Simulation summary

Formula	Space group	System	Method	Remark	Result
Na2AgI3	P-3m1, No. 164	(0001) biaxial strain, ε = +1.6%	LDA	-	strain energy per atom 1.771 meV per atom; avg. in-plane stress (+ = tension) 0.625 GPa
zincblende indium phosphide	F-43m, No. 216	shear strain of +3.6% between the [110] and [001] directions	Vashishta (force field)	-	strain energy per atom 3.779 meV per atom; shear component of the stress tensor 1.328 GPa
h-boron nitride	P6_3/mmc, No. 194	(0001) biaxial strain, ε = -3%	GFN1-xTB (tight binding)	-	strain energy per atom 61.31 meV per atom; avg. in-plane stress (+ = tension) -38.21 GPa
Al2PAs	Pm	+1.6% uniaxial strain along [010], other dimensions held	PET-OMat-S+D3(BJ) (machine-learned potential)	-	strain energy per atom 2.516 meV per atom; applied uniaxial stress (σ > 0 for tension) 2.286 GPa
W2Se3S	-	nanosheet, in-plane strain: +2%, biaxial	GFN1-xTB (tight binding)	-	strain energy per atom 9.388 meV per atom; mean normal membrane stress (tension positive) 2.350 N/m
Bi4PO4Cl	C2/m, No. 12	(001) biaxial strain, ε = -1%	PBE	-	strain energy per atom 1.726 meV per atom; avg. in-plane stress (+ = tension) -1.274 GPa
InGa2N3	I-4m2	-1% biaxial strain in the (001) plane	PBEsol	-	strain energy per atom 1.760 meV per atom; avg. in-plane stress (+ = tension) -2.167 GPa
β-zirconium nitride iodide	-	(0001) in-plane biaxial strain of -1.5%, no out-of-plane cell relaxation	MACE-MPA-0+D3(BJ) (machine-learned potential)	-	strain energy per atom 7.344 meV per atom; avg. in-plane stress (+ = tension) -3.904 GPa
Hf2GeSiO8	I-4, No. 82	(110) biaxial strain, ε = -3%	MACE-MPA-0 (machine-learned potential)	-	strain energy per atom 22.03 meV per atom; avg. in-plane stress (+ = tension) -11.59 GPa
FeNiB2	Pmn21	+2% biaxial strain in the (001) plane	SevenNet-0 (machine-learned potential)	-	strain energy per atom 5.684 meV per atom; avg. in-plane stress (+ = tension) 5.588 GPa
Sn4Ge9Si3	Cm, No. 8	(100) biaxial strain, ε = -3%	GFN1-xTB (tight binding)	-	strain energy per atom 19.08 meV per atom; avg. in-plane stress (+ = tension) -4.091 GPa
KMgScN2	P-4m2, No. 115	+2.4% strain along [001], no Poisson relaxation	AM05	-	strain energy per atom 2.439 meV per atom; applied uniaxial stress (σ > 0 for tension) 1.662 GPa
In6PNAs4	Pmm2	+2.4% biaxial strain in the (001) plane, other dimensions held	PET-OMat-S (machine-learned potential)	-	strain energy per atom 11.01 meV per atom; avg. in-plane stress (+ = tension) 2.631 GPa
HZO (HfZrO4)	Cmmm, No. 65	(001) in-plane biaxial strain of -3%, no out-of-plane cell relaxation	SevenNet-l3i5 (machine-learned potential)	-	strain energy per atom 33.35 meV per atom; avg. in-plane stress (+ = tension) -14.58 GPa
Bi2SeTe2	-	nanosheet, uniaxial strain ε_yy = -1%, y in-plane and ⊥ shortest lattice vector	CHGNet 0.3.0+D3(BJ) (machine-learned potential)	-	strain energy per atom 0.053 meV per atom; σ_2D (uniaxial, tensile positive) -0.057 N/m
HgZn3S4	Pm	+3% biaxial strain in the (010) plane, other dimensions held	PBEsol	-	strain energy per atom 18.54 meV per atom; avg. in-plane stress (+ = tension) 4.510 GPa
GeSb2Se4	R-3m	+3.38% shear strain between [11-20] and [0001]	PBEsol	-	strain energy per atom 3.106 meV per atom; shear component of the stress tensor 1.226 GPa
In2Ga2Sb3P	R3m, No. 160	uniaxial strain ε = +4.5% along [11-20]	PBE	doubtful	strain energy per atom 9.115 meV per atom
Pb4SnS5	Immm, No. 71	shear strain of +2.25% between the [100] and [001] directions	LDA	-	strain energy per atom 2.858 meV per atom; shear component of the stress tensor 1.652 GPa
ReMn2Cu3Al6	C2/m, No. 12	uniaxial strain ε = +3% along [001]	PET-OMat-S (machine-learned potential)	-	strain energy per atom 3.421 meV per atom; applied uniaxial stress (σ > 0 for tension) 2.758 GPa
MgGeN2	P3m1	-2.25% biaxial strain in the (0001) plane, other dimensions held	PBE+D3(BJ)	-	strain energy per atom 14.30 meV per atom; avg. in-plane stress (+ = tension) -8.670 GPa
SnSiS2Se2	C2	+4.5% biaxial strain in the (001) plane, other dimensions held	PBEsol	-	strain energy per atom 14.22 meV per atom; avg. in-plane stress (+ = tension) 1.731 GPa
cubic gallium arsenide	-	uniaxial strain ε = -3% along [001]	MACE-MPA-0 (machine-learned potential)	-	strain energy per atom 3.987 meV per atom; applied uniaxial stress (σ > 0 for tension) -1.757 GPa
SnHf3O8	P3m1	+0.8% biaxial strain in the (0001) plane	SevenNet-0 (machine-learned potential)	-	strain energy per atom 0.950 meV per atom; avg. in-plane stress (+ = tension) 0.630 GPa
wurtzite GaP	P63mc	+2% biaxial strain in the (10-10) plane	vdW-DF-cx	-	strain energy per atom 8.607 meV per atom; avg. in-plane stress (+ = tension) 3.255 GPa
Nb2TiVO8	Cm, No. 8	(001) biaxial strain, ε = -2.4%	MACE-MPA-0 (machine-learned potential)	-	strain energy per atom 12.47 meV per atom; avg. in-plane stress (+ = tension) -6.311 GPa
Zr6CN5	C2/m, No. 12	(010) in-plane biaxial strain of +1.5%, no out-of-plane cell relaxation	PET-MAD-S 1.6 (machine-learned potential)	-	strain energy per atom 9.403 meV per atom; avg. in-plane stress (+ = tension) 7.803 GPa
Co2Ni2Cu4Al7	P3m1	-1.2% biaxial strain in the (0001) plane	MACE-MPA-0 (machine-learned potential)	-	strain energy per atom 3.319 meV per atom; avg. in-plane stress (+ = tension) -3.194 GPa
Ge3Si3N8	R3	-1.6% biaxial strain in the (0001) plane	PET-MAD-S 1.6 (machine-learned potential)	-	strain energy per atom 9.148 meV per atom; avg. in-plane stress (+ = tension) -9.122 GPa
V3Co	Pm-3n, No. 223	(001) biaxial strain, ε = +0.8%	PBEsol	-	strain energy per atom 2.299 meV per atom; avg. in-plane stress (+ = tension) 3.804 GPa
TaVO5	P2_1/m, No. 11	-3% strain along [100], no Poisson relaxation	PET-OMat-S (machine-learned potential)	-	strain energy per atom 10.27 meV per atom; applied uniaxial stress (σ > 0 for tension) -10.51 GPa
CdGeI6	-	nanosheet, in-plane strain: +1.6%, biaxial	r2SCAN	-	strain energy per atom 1.998 meV per atom; mean normal membrane stress (tension positive) 0.387 N/m